Calculations on the etch step (*O)3SiF + H(g) → (*O)2SiHF + *O• (H• breaking the Si-O back bond, from the Si side) on amorphous SiO2 with 4.1 F per nm² (at a site where one Si atom starts bonded to F at 1.56, O at 1.61, O at 1.62, O at 1.63 Å, 1.45 nm² cell) with HSE06-D3(BJ)//r2SCAN+rVV10 with a CCSD(T) cluster correction (remark: not checked against measurements; one patch of a glass that a learned potential made; one site of one small amorphous model; the surface is metastable, as it has a lower form) yield an adsorption energy E_ads prior to reaction, with negative values for exothermic adsorption of -0.02 eV and a reaction energy ΔE_r from the isolated reactants to the product of 1.13 eV.
With DD-RSH-CAM, we obtain for yttrium at the silicon position in orthorhombic Si2CN4 (Aea2, no. 41) (remark: this method missed its lab check) a max. stable charge state q of 3 e and a lowest charge state that is stable of -1 e.
Calculations on zinc blende ZnO with Na on 4.17% of the cation sites and B on 4.17% of the cation sites (stress-free, one quasi-random Zn44Na2B2O48 cell) with HSE06 on r2SCAN+rVV10 geometries (remark: not checked against measurements) yield a highest occupied level relative to that of the wurtzite phase, aligned at the anions of 0.30 eV and a CBO with respect to the wurtzite phase (anion-aligned, positive if higher than in wurtzite) of -0.09 eV.
With r2SCAN-D4//ωB97X-D3(BJ), we obtain for the gas-phase insertion reaction of SiCl2 with Si(CH3)4 giving CH3Si(CH3)2SiCl2CH3 a Δ_rH(298 K) of -167.9 kJ/mol.
With r2SCAN with semicore states, we obtain for a Ga atom (bonded to 4 O at 1.82 to 1.95 Å) in amorphous oxide with a metal composition of In:Ga:Zn = 1:4:1 (defect-free, melt-quenched sample 7) (remark: such values missed their lab check; a learned potential made the glass) a ⁷¹Ga quadrupole coupling C_Q (eQV_zz/h) of -18.5 MHz.
With DFT-HSE06, we obtain for beryllium at the cerium position in ceria (CeO2) (Fm-3m, no. 225) a max. stable charge state q of 4 e and a lowest charge state that is stable of -2 e.
With DFT-r2SCAN, we obtain for an O atom (bonded to 2 Ga and 1 Zn; 2.91 Å from the defect) at an O vacancy with one H 3.9 Å away (charge -1; as H on metal; the missing O was bonded to 2 Ga and 2 Zn; the metals nearest to the vacant site are Ga at 1.4 Å, Ga at 1.7 Å, Ga at 2.1 Å, Ga at 3.0 Å and Ga at 3.6 Å) in amorphous GaZnO_x (Ga/Zn = 5/1) (remark: such values missed their lab check; a learned potential made the glass; metals trap two of the electrons) a ¹⁷O NMR quadrupolar coupling parameter C_Q of 4.12 MHz and an EFG asymmetry parameter η of 0.49.
With rev-vdW-DF2, we obtain for the dissociation of Al(CH3)3* into Al(CH3)2* and CH3* on the Al-terminated RuAl(100) slab precovered by CO at 11.2 per nm² (slab cell with a surface area of 1.07 nm²) (remark: this method missed its lab check on clean surfaces' barriers; the surface itself rearranges; the layer rearranges into a higher form than its reference, and a lower one may exist; the path may rise further; only an estimate, as no saddle converged) a transition-state energy referenced to the vapour-phase reactant of 3.87 eV.